compound, symmetry, system, method, result
Nb2CuGe, "P4/mmm, No. 123", -, r2SCAN+SOC, N(E) within ~0.2 eV of EF 0.390 states/eV per atom
ZrNi2Sn, "P63/mmc, No. 194", -, SCAN, N(E) within ~0.2 eV of EF 0.639 states/eV per atom
CaLaS2, "P4/mmm, No. 123", -, TM, N(E) within ~0.2 eV of EF 0.304 states/eV per atom; average vF 7.523 10⁵ m/s
Sc3RuAg2, "P4/mmm, No. 123", "uniaxial [001] strain of +2%, laterally clamped", GGA-PBEsol, "N(E) within ~0.2 eV of EF 0.724 states/eV per atom; ΔE vs. the undeformed cell 3.085 meV/atom; σ (uniaxial, tension positive) 2.484 GPa"
Nb2V3Al, R-3m, -2.4% biaxial strain in the (11-20) plane, GGA-PBEsol, N(E) within ~0.2 eV of EF 1.016 states/eV per atom; ΔE vs. the undeformed cell 14.87 meV/atom; avg. in-plane stress (+ = tension) -7.017 GPa
TiPtS3Se, "P3m1, No. 156", "+1.6% biaxial strain in (0001), no Poisson relaxation", DFT-LDA, N(E) within ~0.2 eV of EF 0.352 states/eV per atom; ΔE vs. the undeformed cell 5.353 meV/atom; avg. in-plane stress (+ = tension) 3.001 GPa
Pt6AuSb, "Fm-3m, No. 225", -, DFT-LDA, N(E) within ~0.2 eV of EF 0.836 states/eV per atom
MoNi2Al, "P4/mmm, No. 123", strained +4.5% in shear between [110] and [001], SCAN, N(E) within ~0.2 eV of EF 0.764 states/eV per atom; average vF 3.684 10⁵ m/s